Simulation summary

Task: estimate the PBEsol result for FeCo (space group P2/c).
Answer: heat of formation 0.02 eV/atom

Task: estimate the r2SCAN result for scandium aluminate (space group R32).
Answer: heat of formation -3.49 eV/atom

Task: estimate the LDA result for Pt2Th (space group Fd-3m).
Answer: heat of formation -1.02 eV/atom

Task: estimate the r2SCAN result for ZnMg4S5 (space group C2/m) (remark: doubtful: it includes the strain energy of another functional's geometry).
Answer: heat of formation -1.47 eV/atom

Task: estimate the PBE result for BaNi9P5 (space group P63/mmc).
Answer: heat of formation -0.68 eV/atom

Task: estimate the rev-vdW-DF2 result for SbB2N3 (space group P63/mcm).
Answer: heat of formation -0.40 eV/atom

Q: What does LDA give for Ca2SiO4 (space group P-3m1) (remark: doubtful: it includes the strain energy of another functional's geometry)?
A: The heat of formation is -3.32 eV/atom.
When Ca2SiO4 (phase not stated) is measured, the formation enthalpy is -538 kcal/mol, or -3.333 eV/atom (298 K).

Q: What does PET-OMat-S (machine-learned potential) give for ScInN2 (space group P3m1)?
A: The heat of formation is -0.85 eV/atom.

Task: estimate the optB88-vdW result for BiNbCl (space group P3m1).
Answer: heat of formation -0.53 eV/atom

Q: What does PBE give for a nanosheet of SnCuO2?
A: The heat of formation is -0.73 eV/atom.

Task: estimate the PBE result for Hg5Se2Te3 (space group R3m).
Answer: heat of formation -0.24 eV/atom

Task: estimate the PBE+U result for Li10Mn3F16 (space group R-3m).
Answer: heat of formation -3.07 eV/atom

Task: estimate the AM05 result for Nb3Ti2N5 (space group R-3m) (remark: doubtful: it includes the strain energy of another functional's geometry).
Answer: heat of formation -1.60 eV/atom

Q: What does PBE give for MoRuN2 (space group P-3m1)?
A: The heat of formation is 0.12 eV/atom.

Q: What does PET-OMat-S (machine-learned potential) give for Al2In2P3As (space group Pm)?
A: The heat of formation is -0.37 eV/atom.

Task: estimate the optB88-vdW result for CoNiF4 (space group Cmmm) (remark: doubtful: it includes the strain energy of another functional's geometry).
Answer: heat of formation -1.92 eV/atom